Calculated properties

formula & case & theory & remark & result \\
\hline
Ce-substituted Pca2₁ Hf0.5Zr0.5O2, 12.5% of cation sites & film orientation (111), biaxial strain +2%, one Hf14Zr14Ce4O64 SQS, switching path: uniform, polar ↔ spacer layer swap & r²SCAN+rVV10 & not checked against measurements & energy of the polarization-reversed state with respect to the starting state, for a fixed dopant arrangement 5.7 meV per formula unit; switched charge density along c divided by two (Ps) 43.5 μC/cm²; OOP spontaneous polarization 24.7 μC/cm² \\
vacancy-compensated Mg-doped Pca2₁ ZrO2, Mg on 6.25% of cation sites and vacancies on 3.12% of O sites & ε = 0% (biaxial), (001) film, Zr30Mg2O62 SQS supercell, uniform P reversal along the tetragonal-mediated path & r²SCAN+rVV10 & not checked against measurements; the polar phase is strongly distorted & energy of the polarization-reversed state with respect to the starting state, for a fixed dopant arrangement 1.9 meV per formula unit; switched charge density along c divided by two (Ps) 41.3 μC/cm² \\
vacancy-compensated Gd-doped Pca2₁ HfO2, Gd on 6.25% of cation sites and vacancies on 1.56% of O sites & film orientation (111), biaxial strain +1%, one Hf30Gd2O63 SQS, switching path: uniform, polar ↔ spacer layer swap & r2SCAN & not checked against measurements & energy of the polarization-reversed state with respect to the starting state, for a fixed dopant arrangement 14.6 meV per formula unit; switched charge density along c divided by two (Ps) 43.7 μC/cm² \\
vacancy-compensated Be-doped Pca2₁ Hf0.5Zr0.5O2, Be on 3.12% of cation sites and vacancies on 1.56% of O sites & film orientation (001), biaxial strain 0%, one Zr16Hf15BeO63 SQS, switching path: uniform, polar ↔ spacer layer swap & r2SCAN & not checked against measurements & energy of the polarization-reversed state with respect to the starting state, for a fixed dopant arrangement 4.4 meV per formula unit; switched charge density along c divided by two (Ps) 45.6 μC/cm² \\
vacancy-compensated Zn-doped Pca2₁ Hf0.5Zr0.5O2, Zn on 3.12% of cation sites and vacancies on 1.56% of O sites & ε = +2% (biaxial), (001) film, Zr16Hf15ZnO63 SQS supercell, uniform P reversal along the tetragonal-mediated path & r²SCAN+rVV10 & not checked against measurements; the tetragonal structure is no minimum here, so the path may pass by others & energy of the polarization-reversed state with respect to the starting state, for a fixed dopant arrangement 9.2 meV per formula unit; switched charge density along c divided by two (Ps) 42.1 μC/cm² \\
polar orthorhombic (Pca21) Hf0.5Zr0.5O2 with Sc on 3.12% of the cation sites and P on 3.12% of the cation sites & stress-free, one quasi-random Hf15Zr15ScPO64 cell, uniform polarization reversal with the polar and spacer layers swapping roles & LDA & not checked against measurements & energy of the polarization-reversed state with respect to the starting state, for a fixed dopant arrangement -3.5 meV per formula unit; switched charge density along c divided by two (Ps) 50.8 μC/cm² \\
Pca2₁ Hf0.5Zr0.5O2 with Zn on 3.12% and W on 3.12% of the cation sites & σ = 0, one Hf15Zr15ZnWO64 SQS supercell, coherent polarization reversal with polar/spacer layer exchange & LDA & not checked against measurements & energy of the polarization-reversed state with respect to the starting state, for a fixed dopant arrangement -0.8 meV per formula unit; switched charge density along c divided by two (Ps) 55.8 μC/cm² \\
Pca21 HfO2 with S replacing 3.12% of the anions & homogeneous switching via polar/spacer layer exchange, stress-free Hf32O62S2 cell & LDA & not checked against measurements & energy of the polarization-reversed state with respect to the starting state, for a fixed dopant arrangement 41.3 meV per formula unit; switched charge density along c divided by two (Ps) 58.1 μC/cm² \\
vacancy-compensated Be-doped Pca2₁ HfO2, Be on 3.12% of cation sites and vacancies on 1.56% of O sites & ε = +2% (biaxial), (001) film, Hf31BeO63 SQS supercell, uniform P reversal along the tetragonal-mediated path & r²SCAN+rVV10 & not checked against measurements; the tetragonal structure is no minimum here, so the path may pass by others & energy of the polarization-reversed state with respect to the starting state, for a fixed dopant arrangement 2.7 meV per formula unit; switched charge density along c divided by two (Ps) 42.5 μC/cm² \\